DFT results

We ran WC on 1T-titanium diselenide and found that its N(E) within ~0.2 eV of EF is 0.321 states/eV per atom and its mean magnitude of the group velocity on the Fermi surface is 4.246 10⁵ m/s. When monoclinic Zr3S4Se2 (C2/m) is calculated with PBE0@PBE, the computed VBM–CBM gap is 1.96 eV. When orthorhombic Hf2NbN3 (Immm) is calculated with SevenNet-l3i5 (machine-learned potential), the formation energy per atom is -1.53 eV per atom. When the point defect V_Rb[0] (site 1 of 2) in hexagonal rubidium magnesium fluoride (P63/mmc) (30-atom simulation cell) is calculated with DFT (PBEsol), the net μ_spin per cell is 1 μB and the largest local magnetic moment (spin contribution) is 0.190 μB.